| crystal | symmetry | theory | result |
|---|---|---|---|
| C$_{7}$H$_{3}$Br$_{2}$NO | #2 | r2SCAN+rVV10 | mean Bader basin volume V$_{Bader}$ of C 9.6 Å3; mean Bader basin volume V$_{Bader}$ of H 4.5 Å3; mean Bader basin volume V$_{Bader}$ of O 16.0 Å3; mean Bader basin volume V$_{Bader}$ of N 21.1 Å3; mean Bader basin volume V$_{Bader}$ of Br 34.7 Å3 |
| V$_{3}$MnRu$_{2}$ | #123 | r2SCAN meta-GGA | mean Bader basin volume V$_{Bader}$ of V 10.0 Å3; mean Bader basin volume V$_{Bader}$ of Mn 14.0 Å3; mean Bader basin volume V$_{Bader}$ of Ru 17.9 Å3 |
| TlAgSr$_{2}$I$_{6}$ | #146 | r2SCAN+rVV10 | mean Bader basin volume V$_{Bader}$ of Tl 32.7 Å3; mean Bader basin volume V$_{Bader}$ of Ag 21.5 Å3; mean Bader basin volume V$_{Bader}$ of Sr 20.8 Å3; mean Bader basin volume V$_{Bader}$ of I 53.1 Å3 |
| Sr$_{3}$Pd$_{4}$Ge$_{4}$ | #71 | r2SCAN meta-GGA | mean Bader basin volume V$_{Bader}$ of Sr 18.9 Å3; mean Bader basin volume V$_{Bader}$ of Pd 23.9 Å3; mean Bader basin volume V$_{Bader}$ of Ge 22.5 Å3 |
| MgGa2TeS6 | C2/c | r2SCAN meta-GGA | mean Bader basin volume V$_{Bader}$ of Mg 5.8 Å3; mean Bader basin volume V$_{Bader}$ of Ga 12.4 Å3; mean Bader basin volume V$_{Bader}$ of Te 21.3 Å3; mean Bader basin volume V$_{Bader}$ of S 27.6 Å3 |
| Ca$_{2}$Pd$_{4}$Ge$_{3}$Bi | #115 | r2SCAN meta-GGA | mean Bader basin volume V$_{Bader}$ of Ca 14.5 Å3; mean Bader basin volume V$_{Bader}$ of Pd 22.3 Å3; mean Bader basin volume V$_{Bader}$ of Ge 19.5 Å3; mean Bader basin volume V$_{Bader}$ of Bi 25.6 Å3 |
| Bi2CdGeO6 | P21/c | r2SCAN meta-GGA | mean Bader basin volume V$_{Bader}$ of Bi 20.4 Å3; mean Bader basin volume V$_{Bader}$ of Cd 15.3 Å3; mean Bader basin volume V$_{Bader}$ of Ge 7.9 Å3; mean Bader basin volume V$_{Bader}$ of O 14.5 Å3 |
| Li$_{2}$TlIO$_{6}$ | #146 | r2SCAN meta-GGA | mean Bader basin volume V$_{Bader}$ of Li 3.0 Å3; mean Bader basin volume V$_{Bader}$ of Tl 15.4 Å3; mean Bader basin volume V$_{Bader}$ of I 8.6 Å3; mean Bader basin volume V$_{Bader}$ of O 13.5 Å3 |
| MnNiAu | #63 | r2SCAN meta-GGA | mean Bader basin volume V$_{Bader}$ of Mn 11.1 Å3; mean Bader basin volume V$_{Bader}$ of Ni 11.9 Å3; mean Bader basin volume V$_{Bader}$ of Au 19.4 Å3 |
| Cu$_{6}$AlSn | #187 | r2SCAN meta-GGA | mean Bader basin volume V$_{Bader}$ of Cu 13.1 Å3; mean Bader basin volume V$_{Bader}$ of Al 9.1 Å3; mean Bader basin volume V$_{Bader}$ of Sn 16.8 Å3 |
| Eu3Os2O10 | C2/m | r2SCAN meta-GGA | mean Bader basin volume V$_{Bader}$ of Eu 15.3 Å3; mean Bader basin volume V$_{Bader}$ of Os 9.6 Å3; mean Bader basin volume V$_{Bader}$ of O 12.2 Å3 |
| Ca3CdON2 | P4/mmm, tetragonal | r2SCAN meta-GGA | mean Bader basin volume V$_{Bader}$ of Ca 12.4 Å3; mean Bader basin volume V$_{Bader}$ of Cd 24.2 Å3; mean Bader basin volume V$_{Bader}$ of O 16.5 Å3; mean Bader basin volume V$_{Bader}$ of N 17.3 Å3 |
| C$_{20}$H$_{30}$Cl$_{2}$MnN$_{8}$O$_{4}$ | #2 | r2SCAN+rVV10 | mean Bader basin volume V$_{Bader}$ of Mn 10.4 Å3; mean Bader basin volume V$_{Bader}$ of C 8.5 Å3; mean Bader basin volume V$_{Bader}$ of O 15.8 Å3; mean Bader basin volume V$_{Bader}$ of N 11.3 Å3; mean Bader basin volume V$_{Bader}$ of H 6.2 Å3; mean Bader basin volume V$_{Bader}$ of Cl 32.8 Å3 |
| YSc$_{2}$Rh$_{9}$ | #166 | r2SCAN meta-GGA | mean Bader basin volume V$_{Bader}$ of Y 14.5 Å3; mean Bader basin volume V$_{Bader}$ of Sc 11.1 Å3; mean Bader basin volume V$_{Bader}$ of Rh 17.7 Å3 |
| Ce$_{7}$Rh$_{3}$ | #186 | r2SCAN meta-GGA | mean Bader basin volume V$_{Bader}$ of Ce 26.6 Å3; mean Bader basin volume V$_{Bader}$ of Rh 27.7 Å3 |
| Ta$_{7}$Te$_{12}$ | #12 | r2SCAN+rVV10 | mean Bader basin volume V$_{Bader}$ of Ta 16.4 Å3; mean Bader basin volume V$_{Bader}$ of Te 31.7 Å3 |